Task: estimate the r2SCAN meta-GGA result for an extra H atom in amorphous Ta4N (in one cell, at the highest saddle of the easiest endless path, with nearby atoms Ta 1.79, Ta 1.92, Ta 1.98, N 2.04 Å away) (remark: a learned potential made the glass).
Answer: magnitude of the imaginary mode of H in a rigid host, lowest of three modes 567 cm-1, middle of the three H normal-mode frequencies in a rigid host 1182 cm-1 and ν_max of the three H modes (host fixed) 2004 cm-1